Calculated properties

Al7P5As2 (R3m), neutral Al vacancy (site 5 of 7), 56-atom cell by PBEsol (remark: doubtful: the moment doesn't fit the electron count, so bands are partly filled on this k-mesh) => total spin magnetic moment of the cell 1.161 Bohr magnetons, largest local spin magnetic moment μ_spin 0.257 Bohr magnetons
Ba3FeO4 (#167), Ga atom occupying a Fe lattice site, sublattice concentration 1/4 by DD-r²SCANH (remark: doubtful) => total spin magnetic moment of the cell 11 Bohr magnetons